Crystal  Functional  Remark  Insulator density [g/cm³]  Insulator's optical permittivity
a-HfSiO4/GaN insulator-semiconductor interface  r²SCAN  a learned potential made the glass  5.17  2.93